Computed values

| compound | space group | case | theory | remark | result | measured |
|---|---|---|---|---|---|---|
| Zn₂MgCl₆ | C2/m, #12 | under biaxial strain of -2.25% in the (001) plane, other dimensions fixed | r²SCAN+rVV10 | doubtful | m_e* 0.79 m₀ | - |
| USiS | P4/nmm, #129 | - | DFT-HSE06 | - | N(E) within ~0.2 eV of E_F 0.211 states/eV per atom; spin polarization around the Fermi energy 31.57 %; highest spin moment of any atom 1.873 μ_B | - |
| NiCo₄RhCu₂ | P4/mmm, #123 | lattice parameters set to Ir₂RhCo₄Ni values | PBEsol+DMFT | - | largest paramagnetic-state d-shell local moment at long times 1.287 μ_B; instantaneous d-shell moment (maximum over sites) 1.763 μ_B; effective mass enhancement 3.397 | - |
| ZnSn₃O₄ | Amm2, #38 | - | DD-r²SCANH | - | theoretical band gap E_g 1.7 eV | - |
| C₁₀H₁₄O₄Pt | P1̄, #2 | pressurized to 3 GPa | r²SCAN+rVV10 | - | lowest zone-center optical phonon frequency (negative if imaginary) 92.52 cm⁻¹ | - |
| PtCuNi | Imma, #74 | pressurized to 4.5 GPa | DFT-HSE06 | - | N(E) within ~0.2 eV of E_F 0.247 states/eV per atom; spin polarization around the Fermi energy -12.76 %; highest spin moment of any atom 0.824 μ_B | - |
| SnO2 | I4/m | - | DFT-HSE06 | - | theoretical minimum vertical band gap 3.804 eV | SnO2 (P42/mnm): band gap = 3.6 eV (bulk) |
| LiTiCoSn | F-43m | - | DFT (LDA) | - | atomic volume 13 Å3/atom | - |